According to B2GP-PLYP-D3(BJ)//ωB97X-D3(BJ), the gas-phase dissociative ionization e⁻ + Ir(dmae)2 → Ir(dmae) + dmae⁺ (rearranged) + 2 e⁻ (dmae: 2-dimethylaminoethoxo) (remark: not checked against measurements) has a thermochemical threshold at 0 K of 10.65 eV.
According to optB88-vdW//rev-vdW-DF2, dissociation of adsorbed CH₃NH into adsorbed CH₂NH and an adsorbed H atom on Si-terminated MnP-type RhSi(011) (axes b < a < c) (remark: not checked against measurements) has a ΔE_rxn (species adsorbed separately) of 0.67 eV.
At the PBEsol + Kubo-Greenwood level, randomly placed O atoms on N sites in Mo2N (I41/amd) (12.0 per 100 lattice sites, or 36% of the N sites, atoms at rest, averaged over directions) (remark: not checked against measurements; may be somewhat high, as the method gives the perfect crystal a resistivity too; the perfect host distorts too; even the perfect host changes shape in PBEsol, so it may not keep this structure; a cell changed shape, which a film might not allow) shows a ρ_res of 38.3 μΩ-cm and a ratio of residual resistivity ρ_0 to defect content of 3.2 μΩ cm per % of sites.
At the r2SCAN ΔSCF on r2SCAN+rVV10 geometries level, a surface Cu atom (bonded to 9 Cu, and to O of the adsorbate; 0.1 Å above the adsorbate-free surface's top heavy atom) beside intact adsorbed HCOOH on bare Cu(111) (coverage 1.14 per nm²) shows an E_B(Cu 2p3/2) (E_F = 0, calibrated to one experimental line) of 932.45 eV, a Cu 2p3/2 binding energy shift relative to the substrate peak of -0.35 eV, an initial-state part of BE(Cu 2p3/2) − BE(substrate Cu 2p3/2) of -0.31 eV and a Cu 2p3/2 core-level shift from the substrate line (final-state part only) of -0.04 eV.
At the RPBE//r2SCAN+rVV10 level, the etch reaction ZnO(s) + 2 HCl(g) + 2 CO(g) → ZnCl2(CO)2(g) + H2O(g) of bulk ZnO (P63mc) (remark: only r2SCAN+rVV10 has a lab check's verdict) shows an overall reaction energy, normalized per atom removed of -0.87 eV.
According to r2SCAN+rVV10, a Cl atom (in Cl3Ta; bonded to Ta) of reacted TaCl5 (split into Cl3Ta (on Co and Si), Cl (on Si) and Cl (on Co and Si)) on bare CoSi2(111), ending in a Si-Co-Si trilayer (coverage 0.91 per nm²) (remark: other products may be lower) has a Cl-Ta bond distance of 2.31 Å and a height above the topmost non-hydrogen atom of the adsorbate-free surface of 3.3 Å.
At the r2SCAN-D4//ωB97X-D3(BJ) level, the gas-phase dissociation Hf(CH2Ph)Cl3 → HfCl3 + CH2Ph (remark: not checked against measurements) shows a bond dissociation energy (BDE) at 0 K of 2.80 eV.
According to RPBE//r2SCAN+rVV10, the etch step (*C)3SiH + F2(g) → (*C)2SiHF + *CF (F2 breaking the Si-C back bond) on 4H-SiC(0001) with a single hydrogen atom chemisorbed on each first-layer Si atom (0.98 nm² cell) (remark: not checked against measurements; a ligand bridges two atoms, which the equation doesn't show; on the hexagonally stacked one of this polytype's two terraces) has an energy of reaction (infinitely separated reactants to product) of -0.99 eV.
According to ωB97M-V/SMD//B3LYP-D4 with 12 explicit outer waters plus a DLPNO-CCSD(T) correction found without them, the substitution equilibrium [ZrCl(H₂O)₇]³⁺ + Cl⁻ ⇄ [ZrCl₂(H₂O)₆]²⁺ + H₂O in aqueous medium (remark: the same calculation in ωB97M-V/SMD missed its lab check; the method's mean absolute error on like measurements is 2.3 log units) has a log stability constant (log₁₀ K) at 25 °C of -3.4.
At the HSE06 ΔSCF on r2SCAN+rVV10 geometries level, a C atom (in C4H14HfN3; bonded to 3 H and N; one of 4 alike) of the adsorbed product of the step O-Hf(C5H5)(NMe2)2* + NH3 → O-Hf(NH2)(NMe2)2* + CpH (earlier: HfCp(NMe2)3 binds at O-H and loses NMe2 as HNMe2) on α-cristobalite SiO₂(101) surface with 4.9 single silanol groups per nm² (coverage 0.61 per nm²) (remark: not checked against measurements; the product may have lower forms) shows a shift in C 1s core-electron binding energy (CEBE) from C coordinated to 3 H and one N in an isolated HfCp(NMe2)3 molecule of 0.10 eV.
According to HSE06 on r2SCAN geometries, a Ga atom (bonded to 4 O; 3.58 Å from the defect) at interstitial H (charge +1; as a hydroxyl; nearest metals Ga at 2.5 Å, Zn at 2.7 Å, In at 2.9 Å, Ga at 3.0 Å and In at 3.0 Å) in amorphous InGaZnO4 of low density (5.24 g/cm³) (remark: such values missed their lab check; a learned potential made the glass) has a ⁷¹Ga quadrupole coupling constant (C_Q) of 12.3 MHz.
At the r2SCAN+rVV10 level, a short-circuited metal-ferroelectric-metal capacitor of P4mm PbTiO₃(001) with SrO-terminated SrRuO₃(001) as the metal (21 cation planes thick, ending in TiO2, cubic perovskite SrRuO3 strained to fit the film, abrupt single-domain model) (remark: not checked against measurements) shows an out-of-plane strain at the film center relative to bulk with the same in-plane lattice parameters of -3.8 % and a mean cation–anion relative polar displacement along the plane normal in the bulk of 0.41 Å.
According to HSE06-D3(BJ)//r2SCAN+rVV10, the reaction O-H* + HfCl4 → O-HfCl3* + HCl at a full inhibitor layer of bis(dimethylamino)dimethylsilane (bound by SiMe2(NMe2)2 + H* → SiC4H12N* + C2H7N; 1.8 per nm²), less one molecule per cell, on amorphous Al2O3 with 7.2 OH per nm² (1.11 nm² cell) (remark: not checked against measurements; one patch of a glass that a learned potential made; the slab has a lower form) has a transition-state energy referenced to the reactants at infinite separation of -1.86 eV, an energy barrier with respect to the adsorbed state of 0.99 eV, a transition-state energy difference between the inhibited and uninhibited surfaces (inhibited − uninhibited, each at its best site) of 0.02 eV, a ΔE, separated reactants → adsorbed products of -1.96 eV and a ΔE_rxn (separated reactants → separated products) of -1.73 eV.
At the r2SCAN+rVV10 level, tetragonal (P42/nmc) HfO2 with La on 12.5% of the cation sites, Ti on 6.25% of the cation sites and compensating vacancies on 3.12% of the O sites (stress-free, one quasi-random Hf26La4Ti2O62 cell) (remark: this method missed its lab check; the polar phase is strongly distorted; the tetragonal cell is distorted, and is tetragonal only on average) shows an energy relative to the polar orthorhombic Pca2_1 phase of -21.3 meV per formula unit.
According to r2SCAN on r2SCAN+rVV10 geometries, an O atom (in C6H5CoO; bonded to C, and to 2 W of the surface) of reacted CoCp(CO)2 (split into C6H5CoO (on W) and CO (on W)) on adsorbate-free W(110) (coverage 0.88 per nm²) (remark: other products may be lower) has a Bader effective charge of oxygen in the ground state of -1.13 e, an O Bader charge (core-hole state, incl. hole charge) of -0.75 e and a number of electrons gained by the adsorbate on core-hole formation from Bader analysis, which overestimates the charge transfer of 0.80.
At the r2SCAN+rVV10//rev-vdW-DF2 level, the reaction Al(CH3CH(CH2)CH3)2(iPr-amd)* → Al(CH3CH(CH2)CH3)(iPr-amd)* + CH3CH(CH2)CH3* on Al/Co-terminated CoAl(110) (iPr-amd: N,N'-diisopropylacetamidinate) (remark: the same calculation in rev-vdW-DF2 missed its lab check; the slab's lower magnetic state isn't used; further bonds break past the saddle) shows a forward barrier E_a,fwd, referenced to the adsorbed reactant of 0.12 eV and a TS energy vs. gas-phase reactant of -1.78 eV.
According to optB88-vdW//rev-vdW-DF2, PF₂(ads) → PF(ads) + F(ads) on the Mo(110) surface (remark: not checked against measurements) has a ΔE_rxn (species adsorbed separately) of -1.30 eV.
At the scalar-relativistic MP2 level, an isolated pair of neutral Si and Y atoms (lowest electronic state found, relative to the separate atoms) (remark: not checked against measurements) shows an interatomic potential at 0.6 Å of 617.9 eV, an interatomic potential at 0.7 Å of 377.0 eV, an interatomic potential at 0.8 Å of 247.3 eV, an interatomic potential at 0.9 Å of 167.8 eV, an interatomic potential at 1 Å of 113.3 eV and an interatomic potential at 1.1 Å of 74.90 eV.
At the r2SCAN+rVV10 level, an unsupported (001) nanosheet comprising 6 cationic layers of antipolar Pbca-HfO₂ (indexed on a 10.0 × 5.2 × 5.0 Å cell, at -1.5% biaxial strain, bare) (remark: not checked against measurements) shows an interlayer spacing between cation layers 1 and 2 (numbered from the surface, averaged over both faces) of 2.304 Å, an interlayer spacing between cation layers 2 and 3 (numbered from the surface, averaged over both faces) of 2.596 Å and an interlayer spacing between cation layers 3 and 4 (numbered from the surface, averaged over both faces) of 2.551 Å.
At the r2SCAN level, wurtzite GaN containing 41.7 at.% erbium relative to total cations (stress-free, one quasi-random Ga28Er20N48 cell) (remark: not checked against measurements) shows a kt2 (electromechanical coupling) of 12.3 %.
According to HSE06 on r2SCAN+rVV10 geometries, P21/c Hf₀.₅Zr₀.₅O₂ with 6.25% of the cations replaced by Ce (clamped to the polar phase's (001) plane at +1% biaxial strain, in its own lowest orientation, one quasi-random Hf15Zr15Ce2O64 cell) (remark: not checked against measurements) has a calculated band gap (counting any defect levels) of 4.09 eV.
According to r2SCAN+rVV10, a suspended 10-cation-layer-thick TiO₂ membrane cut parallel to the (112) plane of anatase (I41/amd) (bare) (remark: not checked against measurements) has a surface energy σ (mean of both faces) of 1.18 J/m2 and an absolute vacuum-level difference between the two surfaces of 0.01 eV.
According to one-shot HSE06 on r2SCAN+rVV10 orbitals and geometries, an unsupported (101) nanosheet comprising 5 cationic layers of t-Hf₀.₅Zr₀.₅O₂ (P42/nmc) (indexed on a 3.6 × 3.6 × 5.2 Å cell, Hf and Zr in alternate planes, with 6 H2O taken up on each face per 45 Å² cell) (remark: not checked against measurements) has a formation energy relative to monoclinic P21/c bulk and gas-phase H₂O at 0 K of -40.9 meV per cation and a ΔE_bulk of the parent phase relative to the m-phase (P21/c) of 125.9 meV per cation.
At the PBEsol level, Si randomly substituted for Ta in tantalum(III) nitride (P6̄m2) (2.9 per 100 lattice sites, or 6% of the Ta sites) shows a Fermi-level DOS per atom of 0.095 states/(eV atom).